First-principles data

Formula; Space group; Case; Functional; Remark; Result
Cu1 Fe1 O3; R-3, no. 148; -; DFT (PBEsol); not the ground state; bulk elastic modulus 190 GPa
Ir1 Li2 Na2 O4; C2/m, no. 12; neutral oxygen monovacancy (4-fold site), 27 atoms per supercell; HISS; -; "calculated electronic gap between occupied and empty levels 1.325 eV; net magnetic moment of the simulation cell (spin only) 3 μB; maximum site-projected spin moment 0.610 μB"
Se36S17I; C2; -; r2SCAN+D3(BJ); -; "a 20.37 Å; length of lattice vector b 13.84 Å; c-axis lattice parameter 12.26 Å"
Al2 Au5 Zn2(001) surface; C2/m, no. 12; thickness t = 10.4 Å; r2SCAN meta-GGA; -; average DOS within approximately ±0.2 eV of the Fermi level 0.239 states/eV per atom
Ba2 Nb1 O6 Tb1; I4/m, no. 87; -; DFT (PBEsol); -; magnetic moment 0.6 Bohr magnetons per atom
Co1 Mn3; Fm-3m, no. 225; -; r2SCAN+rVV10; -; magnetic moment 3.1 Bohr magnetons per atom
Ga1 O1 P1 S3; P1, no. 1; -; PBEsol+D3; doubtful: it includes the strain energy of another functional's geometry; formation energy -0.9 eV/atom
YFeSi; P4/nmm; (100) surface, 12.0 Å film; rev-vdW-DF2; -; "average DOS within approximately ±0.2 eV of the Fermi level 0.922 states/eV per atom; spin polarisation of the electronic states near the Fermi level -32.01 %; maximum site-projected spin moment 1.340 μB"
Cu2 Ge1 S1 Se2(100) surface; Cmc21, no. 36; thickness t = 5.8 Å; BLYP; -; electron affinity χ 3.9 eV
Ba2 Mg6 Sn3; P31m, no. 157; magnesium-site manganese (7-fold site), substitution level 1/18; HSE06 hybrid DFT; -; "average DOS within approximately ±0.4 eV of the Fermi level 0.298 states/eV per atom; spin polarisation of the electronic states near the Fermi level -1.45 %; net magnetic moment of the simulation cell (spin only) 4.242 μB; maximum site-projected spin moment 4.691 μB"
Co3PdZr2Si4; C222; -; PET-OMat-S (machine-learned potential); -; cell volume per atom 14 Å³ per atom
Cr1 Ru5 Si4(101) surface; P4/mmm, no. 123; thickness t = 8.5 Å; r2SCAN meta-GGA; "not the ground state; doubtful"; "average DOS within approximately ±0.2 eV of the Fermi level 0.531 states/eV per atom; spin polarisation of the electronic states near the Fermi level 19.85 %; maximum site-projected spin moment 3.105 μB"
CoB (cobalt monoboride); I41/amd, no. 141; (110) face, thickness t = 4.1 Å; DFT-LDA; doubtful: it includes the strain energy of another functional's geometry; surface formation energy 2.8 J/m²
I2 Rb1 Tl1(10-10) surface; R-3m, no. 166; thickness t = 4.3 Å; HSE06 hybrid DFT; -; surface formation energy 0.2 J/m²
Hf5 S8 Se2; -; neutral selenium-on-sulfur antisite defect (site 2 of 4) in a sheet, 30 atoms per supercell; r2SCAN meta-GGA; -; "geometric thickness (center to center of the outermost atoms) 3.350 Å; average outward relaxation of the first-neighbor shell around the defect 0.006 Å; greatest distance moved by any host atom 0.030 Å"
Cd2 S3 Te1 Zn2(11-20) surface; R3m, no. 160; thickness t = 10.1 Å; N12-SX; -; ionization potential (IP) 5.6 eV